First-principles data

## BaNiO₂ (100) (Cmcm), 14.1 Å film
DFT-r2SCAN results
surface energy: 1.3 J/m²